Compound & Space group & Case & Method & Remark & Result \\
\hline
(010)-oriented Zn$_8$Pt$_2$Mn surface & Immm, no. 71 & 7.0 Å thin film & PET-OMat-S (machine-learned potential) & not the ground state & surface energy 0.78 J/m² \\
Zr2FePtAs2 & I-42d, tetragonal & - & MS0 & doubtful: it includes the strain energy of another functional's geometry & formation energy -0.90 eV per atom \\